compound; space group; case; theory; result
AsBi3In4; R3m; on the lattice of Ga4AsBi3; DFT (r2SCAN); density of states within about 0.2 eV of the Fermi energy 0.049 states/eV per atom
ScIn2AlN4; I-4; -; DFT-PBEsol; V/N 13.7 Å^3/atom
WZrTi2N4; Pmm2; -; PBEsol+DMFT; "max. long-lived d moment (PM state) 0.234 μB; largest instantaneous d-shell moment m_inst 1.474 μB; mass enhancement m*/m 1.206"
MoSi6W2; C222; -; DFT (r2SCAN); theoretical VBM–CBM gap 0.00 eV